{"formula": "SrHgAs2O7", "sg": "No. 2", "xc": "r2SCAN meta-GGA", "magnetic moment [μB per atom]": 0.00}
{"formula": "BaAg2Pb", "sg": "No. 59", "xc": "r2SCAN meta-GGA", "formation energy [eV per atom]": -0.34}